Ba$_{3}$Cu$_{4}$Sb$_{4}$ (C2/m, no. 12) was studied in GGA-PBEsol, where its bulk modulus B equals 55 GPa.
the CoFeSb$_{2}$Ti$_{2}$ (11$\bar{2}$0) surface (R3m, no. 160) (t$_{film}$ = 4.1 Å) was studied in r²SCAN (remark: doubtful), where its surface energy γ equals 1.59 J m⁻².
A neutral vacancy on the nickel sublattice (V$_{Ni}$) in CaNi$_{4}$Sb$_{2}$ (P4$_{2}$/mnm, no. 136) (supercell size: 28 atoms, reference: pure elements) was studied in MACE-MPA-0 (machine-learned potential), where its formation enthalpy equals 0.64 eV.
RbLiH₂Cl₄ (I222) was studied in HSE, where its E$_{f}$ equals -1.25 eV per atom.
Within WC, Cl$_{3}$LiMn (R$\bar{3}$, no. 148) is found to have a magnetization M of 1.00 μB/atom.
Within HSE, N$_{4}$NbTaTi$_{2}$ (I4/mmm, no. 139) is found to have a calculated energy band gap of 0.00 eV.
the NiPtY (10$\bar{1}$0) surface (P$\bar{6}$2m, no. 189) (t$_{film}$ = 17.6 Å) was studied in PET-OMat-S (machine-learned potential), where its surface energy γ equals 1.46 J m⁻².
Within RS-DDH, As$_{3}$B$_{6}$PSb$_{2}$ (P3m1, no. 156) is found to have a calculated maximum gap around the Fermi energy of 1.006 eV and a calculated energy gap between occupied and unoccupied states of 1.006 eV.
Within HSE, the CoPt$_{2}$ (10$\bar{1}$0) surface (P$\bar{6}$2m, no. 189) (t$_{film}$ = 18.9 Å) (remark: doubtful) is found to have a WF of 5.01 eV.
Within BLYP, the CaP$_{4}$ (010) surface (P2$_{1}$/c, no. 14) (t$_{film}$ = 5.2 Å) (remark: doubtful: it includes the strain energy of another functional's geometry) is found to have a surface energy γ of 0.53 J m⁻².
Within HSE, Mg12Zn2InGa3 (P-6) is found to have a V/N of 20.3 A^3/atom.
Within SevenNet-l3i5 (machine-learned potential), In substituting for Sn in PdAuSn4 (P4/mmm) (1 in 16) is found to have an energy of substitution of -0.18 eV.